Computed values

Formula & Symmetry & System & Method & Remark & Result \\
\hline
C$_{5}$H$_{12}$N$_{2}$S & P2$_{1}$/c & at p = 1 GPa & r2SCAN+D4 & doubtful & CBM effective mass 3.28 mₑ \\
Ba2SrY3Ag3Sn3 & Imm2 & +1% biaxial strain in the (100) plane & r2SCAN meta-GGA & - & longest Sr–X distance (X = first-shell neighbor) 3.330 angstrom; relative change in the (100) interplanar spacing -0.948 % \\
C$_{2}$H$_{4}$S$_{2}$ & Pna2$_{1}$ & - & r2SCAN-L & - & CBM effective mass 2.70 mₑ \\
ZrTi3Se12 & Cm & +1% uniaxial strain along [100] & GFN1-xTB (tight binding) & - & near-Fermi-level density of states (DOS, window half-width ≈ 0.4 eV) 0.615 states/eV per atom \\
CoPtAs & P4/nmm & - & MACE-MPA-0 (machine-learned potential) & - & lowest q = 0 optical phonon frequency ν$_{opt}$ (minus sign if imaginary) 49.13 cm^-1 \\
La$_{2}$ZrO$_{2}$ & I4/mmm & - & DFT (PBEsol) & - & C33 55.35 GPa; C44 15.93 GPa; ν$_{VRH}$ 0.278; longitudinal wave velocity of the polycrystalline aggregate 3.641 km s⁻¹; polycrystalline shear wave velocity 2.020 km s⁻¹; θ$_{D}$^el 231.7 K \\
Zr$_{5}$N$_{4}$ & R$\bar{3}$m & at p = 5 GPa & r2SCAN meta-GGA & - & near-Fermi-level density of states (DOS, window half-width ≈ 0.2 eV) 0.448 states/eV per atom \\
Ba$_{6}$NiAu & P$\bar{3}$1c & - & HSE06 hybrid DFT & - & calculated E$_{gap}$ 0.00 eV \\
YPtAlGe & Cmcm & - & DFT (PBEsol) & - & near-Fermi-level density of states (DOS, window half-width ≈ 0.2 eV) 0.500 states/eV per atom \\
YGeSi & Cmcm & - & HSE06 hybrid DFT & - & lowest q = 0 optical phonon frequency ν$_{opt}$ (minus sign if imaginary) 81.23 cm^-1 \\
Sr4Se3 & R-3m & - & HSE06 hybrid DFT & - & C44 17.28 GPa; ν$_{VRH}$ 0.254; longitudinal wave velocity of the polycrystalline aggregate 3.838 km s⁻¹; polycrystalline shear wave velocity 2.203 km s⁻¹; θ$_{D}$^el 223.2 K \\
NbWRuCo$_{5}$ & Pmm2 & - & r2SCAN meta-GGA & - & unit-cell edge length a 3.621 angstrom; b-axis lattice constant 3.651 angstrom; c 7.261 angstrom; ρ 11.63 g/cm3; mean NN distance 2.532 angstrom \\
Ti$_{2}$CN & P3m1 & - & DFT (PBEsol) & - & average volume per atom 9.7 Å³ per atom \\
KAlTe2 & Immm & - & SevenNet-l3i5+D3(BJ) (machine-learned potential) & - & ΔH$_{f}$ -0.74 eV atom⁻¹ \\
Ag$_{3}$CuSe$_{2}$ & R32 & - & PET-OMAD-S (machine-learned potential) & - & average volume per atom 20.2 Å³ per atom \\
Ti$_{3}$VNi$_{4}$ & P4/mmm & - & EV93 & - & near-Fermi-level density of states (DOS, window half-width ≈ 0.2 eV) 1.356 states/eV per atom \\
Zr$_{2}$Co$_{3}$Ni & R$\bar{3}$m & - & r2SCAN+SOC & - & near-Fermi-level density of states (DOS, window half-width ≈ 0.2 eV) 1.222 states/eV per atom \\
Rb$_{2}$CuCl$_{3}$ & I4/mmm & - & MACE-MPA-0 (machine-learned potential) & - & lowest q = 0 optical phonon frequency ν$_{opt}$ (minus sign if imaginary) -85.91 cm^-1 \\
DyPtSb & I$\bar{4}$m2 & under uniaxial strain of -1% in the [001] direction & MACE-MPA-0 (machine-learned potential) & - & strain energy 0.930 meV/atom; uniaxial tensile stress (negative in compression) -1.256 GPa \\
C$_{26}$H$_{12}$Br$_{4}$FeO$_{2}$S$_{12}$ & C2/c & +1% equibiaxial strain in (001) & rVV10 & - & net magnetization 0.09 Bohr magnetons per atom \\
SrCa$_{4}$MgS$_{6}$ & C2/m & - & SevenNet-0+D3(BJ) (machine-learned potential) & - & Voigt–Reuss–Hill shear modulus 31.78 GPa; Young's modulus E in the Hill approximation 81.91 GPa; ν$_{VRH}$ 0.289; longitudinal wave velocity of the polycrystalline aggregate 6.091 km s⁻¹; polycrystalline shear wave velocity 3.319 km s⁻¹; θ$_{D}$^el 391.7 K \\
Mg$_{4}$Zn$_{2}$S$_{3}$Te$_{3}$ & P3m1 & at p = 3 GPa & SOGGA & - & CBM effective mass 0.21 mₑ \\
NbAu$_{5}$ & Cmmm & -1% equibiaxial strain in (001) & HSE06 hybrid DFT & - & near-Fermi-level density of states (DOS, window half-width ≈ 0.2 eV) 0.615 states/eV per atom; strain energy 1.094 meV/atom; half-trace of the in-plane stress tensor (compression negative) -0.668 GPa \\
HfZrTi$_{2}$S$_{4}$Se$_{4}$ & C2/m & at p = 1 GPa & r2SCAN+D3(BJ) & - & unit-cell edge length a 11.72 angstrom; b-axis lattice constant 7.144 angstrom; c 8.479 angstrom; ρ 5.182 g/cm3; mean NN distance 2.498 angstrom; min. Se–1NN distance 2.557 angstrom \\
Ta$_{2}$Ir$_{5}$RuGe$_{4}$ & I4/mmm & - & r2SCAN meta-GGA & - & ρ 16.23 g/cm3; mean NN distance 2.629 angstrom; unit-cell edge length a 4.111 angstrom; c 20.76 angstrom; mean bond length between the Ge site and its 13 nearest neighbours 2.753 angstrom \\
SnSiO$_{4}$ & R3m & - & HSE06 hybrid DFT & - & mean NN distance 1.697 angstrom; unit-cell edge length a 10.95 angstrom; c 13.35 angstrom \\
IrCu$_{2}$Al$_{4}$ & Cmmm & at p = 1.5 GPa & HSE06 hybrid DFT & - & average volume per atom 14.3 Å³ per atom \\
C$_{2}$H$_{6}$Cd & P2$_{1}$/c & applied [010]–[100] shear of +2.25% & r2SCAN+D3(BJ) & - & reciprocal of the direction-averaged inverse hole effective mass 1.374 mₑ; strain energy 0.086 meV/atom; shearing stress 0.132 GPa \\
C$_{2}$N$_{4}$O$_{4}$S$_{3}$ & C2/c & - & HSE06+D3 & - & min. N–1NN distance 1.218 angstrom; longest N–X distance (X = first-shell neighbor) 1.564 angstrom \\
Ga$_{7}$AlP$_{4}$Sb$_{4}$ & R3m & - & SevenNet-l3i5 (machine-learned potential) & - & ΔH$_{f}$ -0.22 eV atom⁻¹ \\
C$_{20}$H$_{12}$I$_{2}$N$_{4}$O$_{4}$ & Cc & - & HSE06+D3(BJ) & doubtful: the cell isn't fully relaxed & calculated smallest direct gap 2.147 eV; reciprocal of the direction-averaged inverse hole effective mass 1.459 mₑ \\
Au$_{2}$SnTe$_{3}$ & Cmc2$_{1}$ & - & PET-MAD-S 1.6 (machine-learned potential) & - & ΔH$_{f}$ -0.08 eV atom⁻¹ \\